Simulation summary

scalar-relativistic LDA gives a neutral K atom interacting with a neutral Re atom in vacuum (lowest electronic state found, classical scattering, repulsive part of the potential, vs. center-of-mass energy) (remark: not checked against measurements) a momentum-transfer cross section (at 100 eV) of 4.17 Å², a momentum-transfer cross section (at 300 eV) of 2.62 Å², a momentum-transfer cross section (at 1000 eV) of 1.44 Å² and a momentum-transfer cross section (at 3000 eV) of 0.750 Å².
RPBE//rev-vdW-DF2 gives the reaction of adsorbed cyclo[C(C(C)(CH3))CCC(CH)CHCH] with adsorbed O to adsorbed cyclo[C(C(C)(CH3))CCC(C)CHCH] and OH on Ru(0001) an activation barrier from the separately adsorbed reactants of 1.69 eV.
rev-vdW-DF2//r²SCAN+rVV10 gives the reaction Ru(tmm)(CO)3 → RuC7H6O3(NH2)* (in which the surface's Si-N bond parts, with what it took from the surface in brackets; Ru(tmm)(CO)3 = tricarbonyl(trimethylenemethane)ruthenium) on a-Si3N4 with 4.3 NH2/nm² and 4.3 NH/nm² (A = 1.16 nm² per cell) (remark: r2SCAN+rVV10 missed its lab check on barriers; its edge-sharing tetrahedra may be unusually reactive; one patch of a glass that a learned potential made; the slab has a lower form) an activation barrier (from the adsorbed state) of 1.55 eV and a transition-state energy (relative to the separated reactants) of 0.97 eV.
r²SCAN+rVV10 predicts that an unsupported (100) nanosheet of 5 cation layers taken from cubic rock-salt AlN (Fm-3m) (unpassivated) (remark: not checked against measurements; the k-mesh can miss a band edge) has an ionisation energy (mean of both faces) of 4.96 eV, an electron affinity (mean of both faces) of 1.16 eV and a calculated band gap (counting any surface states) of 3.80 eV.
RPBE predicts that an isolated surface vacancy on fcc-Cu(331) (supercell enlarged to 180 sites, unreconstructed) (remark: not checked against measurements) has a formation energy (against the bulk) of 0.28 eV.
HISS gives near-interface W_In plus H in an a-Al2O3/a-In3GaZn2O8 stack (within non-crystalline In3GaZn2O8, 2.5 Å from interface no. 1) (remark: one site in one model; one charge is only metastable; the glass itself may hold the carrier; includes a wider rearrangement of the stack; its depth differs with its charge; the same calculation in HSE06 missed its lab check) a transition level above valence band of amorphous In3GaZn2O8 (+4/+3) of 3.91 eV and a transition level above valence band of amorphous In3GaZn2O8 (+4/+2) of 3.26 eV.
HSE06 hybrid DFT gives an N vacancy near the interface of Si3N4 on the polar faces of Al0.25Ga0.75N (5.3 Å into amorphous Si3N4 from interface 2 (N face, (000-1), of Al0.25Ga0.75N), site bonded to 3 Si) (remark: one site in one model; shallow levels aren't counted; includes a wider rearrangement of the stack) a stable charge with the Fermi level at the VBM of Al0.25Ga0.75N of 3 e and a stable charge with the Fermi level at the CBM of Al0.25Ga0.75N of -1 e.
r²SCAN+rVV10 predicts that a free-standing (011) film of 8 cation layers cut from polar orthorhombic (Pca21) ZrO2 (polar axis c, with 3 HF taken up on each face per 38 Å² cell) (remark: not checked against measurements; includes the effect of the field from its faces' net charge; rough, as the bare film leaves this phase) has an energy change from the bare film (per HF taken up, negative if favorable) of -1.777 eV.
B2GP-PLYP-D3(BJ)//ωB97X-D3(BJ) predicts that dissociative electron capture by gaseous CrF3 to give CrF2⁻ and atomic fluorine (remark: not checked against measurements) has a thermochemical threshold energy at 0 K of 2.91 eV.
HSE06 hybrid DFT predicts that substitutional Ge neighboring substitutional N in Si (ground-state configuration in each charge state) has a lowest principal value of the elastic dipole (positive if it expands the crystal) (charge -1, Fermi level at the valence band top) of -19.3 eV, a middle principal value of the elastic dipole (positive if it expands the crystal) (charge -1, Fermi level at the valence band top) of -19.3 eV and a highest principal value of the elastic dipole (positive if it expands the crystal) (charge -1, Fermi level at the valence band top) of 1.7 eV.
ωB97M-V/C-PCM//B3LYP-D4 gives H2SO4-assisted hydrolysis of the Si–N bond in the silicon nitride cluster model Si(NHSiH3)2(OH)-NHSiH3 in aqueous solution (with 3 extra waters treated explicitly, 1 mol L⁻¹ preassembled etchant, via an associative path other than the lowest path identified) (remark: this method missed its lab check; ωB97M-V's Si-N barriers are far below those from measured etch rates) a Gibbs energy barrier at 25 °C (largest rise from the reactants or any minimum reached first) of 29.4 kJ/mol.
transition-state theory on HSE06-D3(BJ)//r²SCAN+rVV10 predicts that p-toluidine adsorbed on a-HfO2 with a surface OH coverage of 6.7 per nm² (supercell area 1.19 nm², p_gas = 10 Pa) (remark: not checked against measurements; one patch of a glass that a learned potential made) has a log10 of the equilibrium fractional coverage by the intact molecule, ignoring reactions (250 °C) of -0.1.
PBEsol on rescaled r²SCAN geometries predicts that an isolated [110] nanowire with a diameter of 0.46 nm, made of cubic PtAl (P213, No. 198) (Al4Pt4 per period, 8 atoms in total) (remark: partly reconstructed from the ideal cut) has a density of states at the Fermi level (broadened, with the Fermi level inside its gap) of 0.0126 states/(eV atom).
DFT (PBEsol) predicts that lutetium-doped HfO2 in the polar Pca2_1 phase, Lu on 6.25% of cation sites with compensating V_O on 1.56% of O sites (at zero stress, single quasirandom Hf30Lu2O63 supercell without domain walls, tensor axes: 1 long axis, 3 along P (P = 0 in fluorite)) (remark: not checked against measurements) has an elastic constant C11 of 375 GPa, an elastic constant C22 of 383 GPa, an elastic constant C33 of 381 GPa, an elastic constant C23 of 129 GPa, an elastic constant C13 of 119 GPa and an elastic constant C12 of 150 GPa.
r²SCAN+rVV10 predicts that one Y atom on suspended single-layer 1H-MoSe2 with two vertically aligned Se vacancies, one per face (at its adsorption site) (remark: this method missed its lab check) has a distance from the sheet's mid-plane of 2.28 Å.
harmonic transition-state theory on optB88-vdW//rev-vdW-DF2 gives the conversion of adsorbed AlH(CH3)2Cl and adsorbed ScCl2 into adsorbed AlH(CH3)Cl and adsorbed Sc(CH3)Cl2 on Al/Sc-terminated Al3Sc(111) (remark: the same calculation in rev-vdW-DF2 missed its lab check on barriers; the saddle is only one stage's, and another may be higher; the barrier may be too low, as DFT didn't follow the whole path; DFT didn't follow the whole path) a log10 of the forward rate constant in s⁻¹ (200 °C, per site at unit coverages) of 7.6, a log10 of the forward rate constant in s⁻¹ (300 °C, per site at unit coverages) of 8.3, a log10 of the forward rate constant in s⁻¹ (400 °C, per site at unit coverages) of 8.8 and a log10 of the backward rate constant in s⁻¹ (300 °C, per site at unit coverages) of 8.2.
PBE0-D3(BJ)//ωB97X-D3(BJ) predicts that dissociative electron attachment to gas-phase AlCl2(NiPr2) yielding Cl⁻ and AlCl(NiPr2) (remark: not checked against measurements) has a thermochemical threshold energy at 0 K of 1.45 eV.
r²SCAN+rVV10 gives polar orthorhombic (Pca21) Hf0.5Zr0.5O2 with Er on 18.8% of the cation sites and compensating vacancies on 4.69% of the O sites (stress-free, one quasi-random Hf13Zr13Er6O61 cell) (remark: the polar phase is strongly distorted; a more distorted form of the stress-free polar phase is lower) a mean Bader charge of Er of 2.21 e, a mean Bader charge of Hf of 2.71 e, a mean Bader charge of Zr of 2.68 e and a mean Bader charge of O of -1.37 e.
ωB97X-D3(BJ) gives gaseous n-C4H10⁺ (doublet, cation of: butane) a Hirshfeld charge on each CH3 group of 0.22 e, a Hirshfeld charge on each CH2 group of 0.28 e, a Hirshfeld spin population on each CH3 group of 0.14 and a Hirshfeld spin population on each CH2 group of 0.36.
r²SCAN+rVV10 gives NH3 adsorbed on bare rutile GeO2(110) (coverage 0.93 per nm², intact) a deformation energy of the surface of 0.48 eV, a deformation energy of the adsorbate of 0.03 eV, an interaction energy of the deformed adsorbate and surface of -2.46 eV, a nonlocal dispersion term of the adsorption energy of -0.19 eV, a zero-point energy change on adsorption of 0.15 eV and a highest harmonic wavenumber of the adsorbate of 3559 cm-1.
HSE06 on r²SCAN geometries gives an In atom (bonded to 5 O; 3.45 Å from the defect) at an O vacancy holding one H (charge +1; as H on metal; the missing O was bonded to 1 In, 2 Ga and 1 Zn; nearest metals Zn at 1.9 Å, In at 2.0 Å, Ga at 2.4 Å, Ga at 2.9 Å and Ga at 3.2 Å) in amorphous indium gallium zinc oxide with an atomic ratio of In:Ga:Zn = 1:2:1 (remark: such values missed their lab check, which had only other elements; a learned potential made the glass; includes a lasting rearrangement of the glass) a quadrupole coupling C_Q of ¹¹⁵In of 279 MHz.
HSE06 on r²SCAN+rVV10 geometries gives a freestanding (110)-oriented nonpolar Pbcn Hf0.5Zr0.5O2 thin film with a thickness of 4 cation layers (5.0 x 5.7 x 5.2 Å reference cell for hkl, interleaved Hf and Zr planes, uncovered surfaces) (remark: not checked against measurements; the k-mesh can miss a band edge) an electron affinity (from the bulk band edge, mean of both faces) of 1.31 eV.
RPBE ΔSCF on r²SCAN+rVV10 geometries gives an Al atom (bonded to 2 O and 2 C; one of 2 alike) of gaseous isopropoxodimethylaluminium dimer ([AlMe2(OiPr)]2) (molecule in vacuo) (remark: its lab check passed, but lacked some of these elements; its calibration, in a metal, may not carry over) a core-level Al 2p3/2 binding energy (from the vacuum level, calibrated to one measured line) of 78.76 eV.
transition-state theory on rev-vdW-DF2//r²SCAN+rVV10 gives the reaction [C2H3O2]* + MoO2Cl2 → Cl* + [C2H3O2]MoO2Cl* at a full inhibitor layer of acetic acid (bound by AcOH + OH* → C2H3O2* + H2O; 3.9 per nm²) on a-Ta2O5 with a surface OH coverage of 4.7 per nm² (supercell area 1.27 nm², p_gas = 10 Pa) (remark: not checked against measurements; a lower path may exist; from a constrained structure, not a true saddle; one patch of a glass that a learned potential made; the reference layer relaxed to a lower form; the slab has a lower form; the top may be a constrained point on the way into the layer; with estimated vibrations) a Arrhenius activation energy of the reaction from the adsorbed state (400 °C) of 0.66 eV, a log10 of the rate constant of the reaction from the adsorbed state in s⁻¹ (400 °C) of 8.6 and a log10 of the forward rate per site in s⁻¹, ignoring the reverse reaction (400 °C) of 1.7.